Within ωB97M-V//ωB97X-D3(BJ), the gas-phase dissociation ZrCpH3⁺ (rearranged) → ZrCpH2 + H⁺ (remark: not checked against measurements) is found to have a dissociation energy at 0 K of 9.29 eV. the gas-phase dissociation Ni(NMe2)2⁺ → Ni(NMe2)⁺ + NMe2 was studied in ωB97M-V//ωB97X-D3(BJ) (remark: not checked against measurements; a ground state's spin is unsure; spin-contaminated), where its dissociation energy at 0 K equals 2.74 eV. the gas-phase unimolecular decomposition of the FeI(CO)4 cation to the FeI(CO)3 cation and neutral CO was studied in ωB97M-V//ωB97X-D3(BJ) (remark: not checked against measurements; far from the other functionals; a ground state's spin is unsure), where its dissociation energy at 0 K equals 0.60 eV. Within ωB97M-V//ωB97X-D3(BJ), the gas-phase dissociation AlH(OEt)⁺ → Al(OEt) + H⁺ (remark: not checked against measurements) is found to have a dissociation energy at 0 K of 8.12 eV. Within ωB97M-V//ωB97X-D3(BJ), gas-phase fragmentation of the RuF5⁻ anion to RuF4⁻ and atomic fluorine (remark: not checked against measurements; a ground state's spin is unsure) is found to have a dissociation energy at 0 K of 2.71 eV. Within ωB97M-V//ωB97X-D3(BJ), the gas-phase dissociation RhCp(C2H4)2⁻ → RhCp(C2H4)⁻ + C2H4 (remark: not checked against measurements; the ion is at best metastable) is found to have a dissociation energy at 0 K of 0.43 eV. Within ωB97M-V//ωB97X-D3(BJ), H-atom loss from the weakly bound gas-phase complex C2F5CH2OH⁻ to give CF3CF2CH2O⁻ (parent molecule: 2,2,3,3,3-pentafluoro-1-propanol) (remark: not checked against measurements) is found to have a dissociation energy at 0 K of 2.07 eV. Within ωB97M-V//ωB97X-D3(BJ), the gas-phase dissociation SnH3Ph⁺ → SnH3 + Ph⁺ (remark: not checked against measurements) is found to have a dissociation energy at 0 K of 2.55 eV.